1. a-InGaZnO4 obtained at a quenching rate of 3 K ps⁻¹, O atom (bonded to 3 In and 1 Ga; 2.88 Å from the defect) at an O vacancy holding one H (charge -1; as H on metal; the missing O was bonded to 3 Ga; nearest metals Ga at 1.9 Å, Ga at 2.4 Å, Ga at 2.5 Å, Ga at 2.7 Å and Zn at 3.4 Å): r2SCAN (remark: such values missed their lab check; a learned potential made the glass; it may ionize in a larger cell; metals trap two of the electrons, and in HSE06 such forms are almost never as stable as charge +1) quadrupole coupling C_Q of ¹⁷O 2.26 MHz, field-gradient asymmetry η 0.40